DFT results

- O/Al(111) at a coverage of 7.3 atoms/nm², recoil ejection of AlO from the surface, outward-normal kick to the whole AlO group incl. shared ligands, 8 Al-Al, 1 Al-O and 2 O-Al bonds to the surface, Al 0.70 Å below the highest atom, 0.83 nm² cell, 0 K: r2SCAN average Al-Al bond length to the surface before the kick 2.86 Å, Al–O bond length to the surface before the recoil 1.82 Å, mean length of its O-Al bonds to the surface before the kick 1.81 Å, initial Al-O bond length within the group 1.82 Å, net Bader (AIM) charge on the group in the pre-recoil state -0.33 e, pre-recoil Bader charge QB of the Al that receives the kick 1.40 e
- cubic diamond (C), substitutional Mg paired with substitutional O, charge +1, spin 3/2, about Cs symmetry, nucleus: C with 4 C at 1.52 to 1.55 Å, 5.38 Å from the atom with the most spin, mean of 2 alike: PBEsol on HSE06 geometries (remark: the ground state is unsure) isotropic HFCC for ¹³C 8.09 MHz, anisotropic ¹³C HFC A_aniso (A∥ = A_iso + 2A_aniso) 1.69 MHz, atomic spin population (Voronoi partitioning) 0.037 electrons